transition-state theory on RPBE//r2SCAN+rVV10 run on hydroxylated monoclinic HfO2(001), with 7.6 bridging OH per nm², reaction O-AlEt2* + H2O → O-AlEt(OH)* + C2H6 (co-reactant's ligand exchange; following O-H* + AlEt3 → O-AlEt2* + C2H6; the grafted Al is bonded to two O of the surface), 1.06 nm² cell (remark: r2SCAN+rVV10 missed its lab check on barriers; the barrier may be largely the molecule's release from another site) finished: log10(kf/s⁻¹) at 400 °C starting from the adsorbed pre-reaction complex = 7.0
transition-state theory on HSE06-D3(BJ)//r2SCAN+rVV10 with a ωB97M-V cluster correction run on amorphous SiO2 with 4.1 OH per nm², reaction O-H* + O-GaCl2* → (O)2GaCl* + HCl (later ligand exchange; following O-H* + GaCl3 → O-GaCl2* + HCl; the grafted Ga is bonded to one O and one OH of the surface), 1.45 nm² cell (remark: r2SCAN+rVV10 missed its lab check on barriers; one patch of a glass that a learned potential made; the products lie above the transition state) finished: decadic logarithm of the unimolecular rate constant in s⁻¹ for barrier crossing at 100 °C = -5.2, decadic logarithm of the unimolecular rate constant in s⁻¹ for barrier crossing at 200 °C = -1.3, decadic logarithm of the unimolecular rate constant in s⁻¹ for barrier crossing at 300 °C = 1.3, decadic logarithm of the unimolecular rate constant in s⁻¹ for barrier crossing at 400 °C = 3.1
transition-state theory on r2SCAN+rVV10 run on β-Si3N4(0001) with 6.0 NH2 and 6.0 NH per nm², reaction N-H* + Zr(OMe)4 → N-Zr(OMe)3* + MeOH (first ligand exchange), 1.50 nm² cell (remark: this method missed its lab check on barriers; the products lie above the transition state) finished: log10(kf/s⁻¹) at 100 °C starting from the adsorbed pre-reaction complex = 3.7, log10(kf/s⁻¹) at 200 °C starting from the adsorbed pre-reaction complex = 5.5, log10(kf/s⁻¹) at 300 °C starting from the adsorbed pre-reaction complex = 6.7, log10(kf/s⁻¹) at 400 °C starting from the adsorbed pre-reaction complex = 7.5
transition-state theory on r2SCAN+rVV10 run on bare wurtzite ZnO(10-10), ligand transfer O* + SiF4 → O-SiF3* + F*, which hands F to a top Zn atom (originally bonded to 3 O), 1.34 nm² cell (remark: not checked against measurements; a higher saddle may lie on the way; the saddle covers only a later part of the step) finished: log10 of the rate coefficient in s⁻¹ for crossing the activation barrier from the adsorbed state, 150 °C = 7.5, log10 of the rate coefficient in s⁻¹ for crossing the activation barrier from the adsorbed state, 250 °C = 8.6, log10 of the rate coefficient in s⁻¹ for crossing the activation barrier from the adsorbed state, 350 °C = 9.3
transition-state theory on RPBE//r2SCAN+rVV10 run on H-covered Al0.5Ga0.5N(0001), reaction H* + H* → H2(g) (recombinative desorption) at two neighbouring top atoms (Ga-H and Ga-H), H on three top atoms in four, 1.02 nm² cell (remark: r2SCAN+rVV10 missed its lab check on barriers; one random arrangement of the alloy) finished: decadic logarithm of the unimolecular rate constant in s⁻¹ for barrier crossing at 700 °C = 2.8, decadic logarithm of the unimolecular rate constant in s⁻¹ for barrier crossing at 900 °C = 4.9, decadic logarithm of the unimolecular rate constant in s⁻¹ for barrier crossing at 1100 °C = 6.3
transition-state theory on rev-vdW-DF2//r2SCAN+rVV10 run on hexagonal La2O3(0001) hydroxylated to 10.0 OH/nm², reaction O-H* + O-La(C5H5)2* → (O)2La(C5H5)* + CpH (later ligand exchange; following O-H* + LaCp3 → O-La(C5H5)2* + CpH; the grafted La is bonded to one O and two OH of the surface), 1.20 nm² cell (remark: r2SCAN+rVV10 missed its lab check on barriers; the products lie above the transition state) finished: common logarithm of the reaction rate constant over the barrier (s⁻¹) at T = 100 °C = 1.4, common logarithm of the reaction rate constant over the barrier (s⁻¹) at T = 200 °C = 3.8, common logarithm of the reaction rate constant over the barrier (s⁻¹) at T = 300 °C = 5.4, common logarithm of the reaction rate constant over the barrier (s⁻¹) at T = 400 °C = 6.4
transition-state theory on RPBE//r2SCAN+rVV10 run on hydrogen-passivated Si0.5Ge0.5(100)-2×1 surface with a single H bonded to every dimer atom, etch step (*Si)2Si(OH)2 + H2O(g) + H2O(g) → (*Si)Si(OH)3 + *SiH + H2O(g) (H2O breaking the Si-Si back bond, with a second H2O as the proton's relay; once the site has reacted with 1 H2O), at the Si that starts bonded to O at 1.64, O at 1.65, Si at 2.36 and Si at 2.36 Å, whose 2.36 Å bond breaks, 1.22 nm² cell (remark: r2SCAN+rVV10 missed its lab check on barriers; one random arrangement of the alloy) finished: log₁₀[k(25 °C)/s⁻¹] for reaction from the adsorbed complex = -19.4, log₁₀[k(250 °C)/s⁻¹] for reaction from the adsorbed complex = -6.3, log₁₀[k(600 °C)/s⁻¹] for reaction from the adsorbed complex = 0.5
transition-state theory on rev-vdW-DF2//r2SCAN+rVV10 run on clean (11-20) surface of GaN, reaction GeH4(g) → GeH3* + H* (dissociative adsorption; GeH3 goes to the Ga atom and H to the N atom) at two bonded surface atoms (bare Ga and bare N), 1.14 nm² cell (remark: r2SCAN+rVV10 missed its lab check on barriers; this method's largest rise lies between other states) finished: log10(kf/s⁻¹) at 700 °C starting from the adsorbed pre-reaction complex = 9.6, log10(kf/s⁻¹) at 900 °C starting from the adsorbed pre-reaction complex = 10.1, log10(kf/s⁻¹) at 1100 °C starting from the adsorbed pre-reaction complex = 10.5